Calculated properties

| compound | space group | theory | bulk modulus [GPa] |
|---|---|---|---|
| L21 Cu$_2$MnSn | - | PBEsol | 122 |
| Th3PS2 | Immm | r²SCAN | 119 |